Computed values

compound; symmetry; case; functional; out-of-plane strain normal to (001) [%]
tetragonal ZrGeSi₂O₈; I-4, No. 82; -0.75% biaxial strain in the (001) plane; DFT (PBEsol); 0.999
tetragonal MnFePdNi₅; P4/mmm, No. 123; -0.75% biaxial strain in the (001) plane; DFT (PBEsol); 0.869
tetragonal InH₂F; P4/mmm, No. 123; -1.5% biaxial strain in the (001) plane; DFT (PBEsol); 0.128
tetragonal TiNiSi₂; P4/mmm, No. 123; +1% biaxial strain in the (001) plane; DFT (PBEsol); -0.856
tetragonal SrNi₂As₂; I4/mmm, No. 139; -2.4% biaxial strain in the (001) plane; DFT (PBE); 4.443
Ti2TaNbRu4; P4/mmm; +2% biaxial strain in the (001) plane; DFT (PBEsol); -2.064
tetragonal NbW₂; I4/mmm, No. 139; +1.6% biaxial strain in the (001) plane; DFT (PBE); -1.274
WO3; P4/nmm; -2% biaxial strain in the (001) plane; DFT (PBEsol); 2.039
tetragonal FePtNi₃; I4mm, No. 107; +1% biaxial strain in the (001) plane; DFT (PBE); -1.317
LaCuOS; P4/nmm; -1% biaxial strain in the (001) plane; DFT (PBEsol); 1.101
tetragonal Co₂NiCu₂Al₅; P4mm, No. 99; +1.5% biaxial strain in the (001) plane; DFT (PBEsol); -1.780
tetragonal Ge₂SiC; P-4m2, No. 115; +1% biaxial strain in the (001) plane; DFT (PBEsol); -0.699
GeSiC2; P-4m2; -0.75% biaxial strain in the (001) plane; DFT (PBE); 0.484
tetragonal W₃Ge₂Si₄; I4/mmm, No. 139; +1.5% biaxial strain in the (001) plane; DFT (PBEsol); -0.555
AuTlTe2; I-4m2; -2.25% biaxial strain in the (001) plane; DFT (PBEsol); 2.733
tetragonal PbSn₅O₆; P4mm, No. 99; -1.5% biaxial strain in the (001) plane; rev-vdW-DF2; 1.577